DFT results

* Bi₂ZnAlCu₁₂ in P6̄m2, No. 187: AM05 (remark: doubtful: it includes the strain energy of another functional's geometry) excess enthalpy over a mechanical mixture of P6̄m2 Cu₆AlBi and P6̄m2 Cu₆ZnBi -0.424 meV per atom